Computed values

Formula, Symmetry, Functional, Remark, Result
Zr4NiGa3, "Pmm2, no. 25", r2SCAN, -, elastic constant C44 59.9 GPa; elastic constant C55 65.4 GPa; elastic constant C66 118 GPa
Ca2InSn, P21/m, r2SCAN, -, elastic constant C11 75.9 GPa; elastic constant C12 21.3 GPa; elastic constant C13 24.2 GPa; elastic constant C22 82.9 GPa; elastic constant C23 21.6 GPa; elastic constant C33 59.2 GPa
Tb10B2Br15, P-1, r2SCAN+rVV10, -, elastic constant C45 2.5 GPa; elastic constant C46 1.4 GPa; elastic constant C56 2.4 GPa
HfTaB4, "P6/mmm, no. 191", r2SCAN, -, elastic constant C11 621 GPa; elastic constant C12 109 GPa; elastic constant C13 164 GPa; elastic constant C33 465 GPa; elastic constant C44 259 GPa
BaNiCuGa, R3m, r2SCAN, -, elastic constant C11 135 GPa; elastic constant C12 52.9 GPa; elastic constant C13 25.7 GPa; elastic constant C33 95.2 GPa; elastic constant C44 8.5 GPa; elastic constant C14 -1.9 GPa
C13H12N2O3, "P-1, no. 2", r2SCAN+rVV10, -, elastic constant C24 -1.1 GPa; elastic constant C25 -1.8 GPa; elastic constant C26 -3.3 GPa; elastic constant C34 -5.3 GPa; elastic constant C35 8.8 GPa; elastic constant C36 -1.0 GPa
CdZnSi2P4, "I-4, no. 82", r2SCAN, -, elastic constant C16 0.1 GPa
NiSiAsP2, "Cm, no. 8", r2SCAN, -, elastic constant C46 8.8 GPa
Sc2GaAl, P4/mmm, r2SCAN, -, elastic constant C11 101 GPa; elastic constant C12 72.9 GPa; elastic constant C13 73.7 GPa; elastic constant C33 96.6 GPa; elastic constant C44 86.5 GPa; elastic constant C66 86.6 GPa
Mg2RhSi, "P63/mmc, no. 194", r2SCAN, -, elastic constant C11 235 GPa; elastic constant C12 105 GPa; elastic constant C13 42.3 GPa; elastic constant C33 125 GPa; elastic constant C44 69.7 GPa
TiPt8, I4/mmm, r2SCAN, -, elastic constant C11 393 GPa; elastic constant C12 180 GPa; elastic constant C13 224 GPa; elastic constant C33 351 GPa; elastic constant C44 114 GPa; elastic constant C66 73.3 GPa
EuSc3(BO3)4, C2/c, r2SCAN, elastically unstable, elastic constant C46 -25.7 GPa